First-principles data

When Co2FeN3 (Imm2) (temperature: 1000) is calculated with PET-OMat, by classical dynamics at 300 K, the linear CTE at room temperature (MD, universal potential) is 6.0 10⁻⁶/K.
When NiSi2 (Fm-3m) (temperature: 1200) is calculated with PET-MAD, by classical dynamics at 300 K, the linear CTE at room temperature (MD, universal potential) is 15.1 10⁻⁶/K.
When tetragonal TbYSb2 (P4/mmm) (temperature: 1200) is calculated with PET-OMat, by classical dynamics at 300 K, the linear CTE at room temperature (MD, universal potential) is 12.1 10⁻⁶/K.
When orthorhombic TiMnCo (Imma) (temperature: 1600) is calculated with PET-OMat, by classical dynamics at 300 K, the linear CTE at room temperature (MD, universal potential) is 11.7 10⁻⁶/K.